First-principles data

crystal	symmetry	case	functional	remark	calculated band gap Eg [eV]	lab value
W₂MoO₉	Cmmm	under biaxial strain of -4.5% in the (001) plane, other dimensions fixed	HSE06@PBE	-	1.9	-
strontium zirconate	R3m	constrained to the SrTiO₃ lattice	GW (G0W0 from PBE)	-	5.5	-
MgSnSSe	P-6m2	-	r²SCANh	-	1.2	-
SnGeS₂	R3̄m	-	SCAN	-	0.0	-
Al₂InGaTeSe₃	-	two-dimensional (2D) nanosheet, under an in-plane biaxial strain of +1%	PBE0@PBE	-	3.3	-
Zn₂STe	P6₃mc	-	HSE06	-	1.3	ZnS0.5Te0.5 (alloy): band gap 2.36 eV
Ga₂AlAs₂Sb	I4̄m2	-	HSE06	-	0.9	-
GaAl₅N₆	P3m1	-	PBE	-	3.6	-
TiRuTe	F4̄3m	ε_biax = +3% in the (111) plane	r2SCAN	-	0.8	-
GeSi₃C₄	P3m1	-	HSE06@PBE	-	2.9	-
Hg₂ZnTe₃	C2	ε_biax = -1% in the (001) plane	LDA	-	0.4	-
Ba₃Sn₂	P4₃2₁2	-	PBE0@PBE	doubtful: the k-points may have missed a band edge, or a crossing of bands	1.5	-
Sr₂HgCrS₄	P4/mmm	+3% [001]/[100] shear strain	PBEsol	-	0.4	-
OsSi	Pm-3m	-	LAK	-	0.0	OsSi (cubic, P213): band gap 0.34 eV
CoHfO3	R-3	-	HSE06	-	4.2	-
boron nitride	-	two-dimensional (2D) nanosheet	PBEsol	-	4.6	-
Rb₃ScCl₆	Fm3̄m	-	AM05	-	4.1	-
Pd₃As	I4̄	ε_biax = -1% in the (001) plane	r2SCAN	-	0.0	-
zirconium trisulfide	P2₁/m	-	HSE06@PBE	-	2.1	optical gap 2.17 eV (monoclinic, single crystal, optical transmission)
rutile HfO2	P42/mnm	-0.8% biaxial strain in the (001) plane	HSE06@PBE	-	5.9	unstrained HfO2 (monoclinic, P21/c): band gap 5.7 eV
W₃Ta₄	R3̄m	-	PBEsol	-	0.0	-
SiGeO₄	Cmmm	-	revTPSS	-	3.6	-
silica	I4̄2d	-	r²SCAN0	-	8.9	SiO2 (phase not stated): band gap 9.0 eV (300 K)
InGaS₂	-	two-dimensional (2D) nanosheet, constrained to the InGaSe₂ lattice	HSE06	-	2.2	-